First-principles data

r2SCAN+rVV10 on r2SCAN geometries gives (100) cleavage through a layer of substitutional As on Si sites in cubic Si [No. 227] (As areal density 1.69 nm⁻², i.e. 1 per 4 in-plane primitive cells, uncharged cell, interlayer spacing 1.36 Å at the cut) (remark: not checked against measurements) a relaxed ΔW_sep per As atom (bulk-to-surface E_seg, negative if embrittling) of -1.63 eV, a relative change in relaxed work of separation with respect to the pure crystal of -13.8 % and a relaxed cleavage energy (sum over both faces) of 2.76 J m⁻².

PBEsol predicts that (0001) cleavage through a layer of substitutional As on Co sites in hexagonal Co [No. 194] (As areal density 4.78 nm⁻², i.e. 1 per 4 in-plane primitive cells, uncharged cell, interlayer spacing 1.98 Å at the cut) (remark: this method missed its lab check) has a relaxed ΔW_sep per As atom (bulk-to-surface E_seg, negative if embrittling) of -1.38 eV and a relative change in relaxed work of separation with respect to the pure crystal of -20.8 %.